With DFT-HSE06, we obtain for lutetium aluminum oxide (Lu4Al2O9) (space group #14) a calculated smallest direct gap of 5.79 eV and a calculated band-gap energy (incl. SOC) of 5.76 eV.